Within vdW-DF-C09, Mn_Ti (site 1 of 2) in orthorhombic zirconium titanium niobium nitride (Zr2Ti4NbN7) (Immm) (25% Mn doping) is found to have a density of states within about 0.4 eV of the Fermi level of 0.426 states/eV per atom, a spin polarisation near the Fermi level of 3.83 %, a net spin moment of the cell of 3.763 μB and a largest spin moment on one atom of 3.616 μB.